| Formula | Symmetry | Method | avg. NN distance at the Li site (6 neighbors) [Å] |
|---|---|---|---|
| monoclinic BBaLiO3 | #12 | DFT-r2SCAN | 2.307 |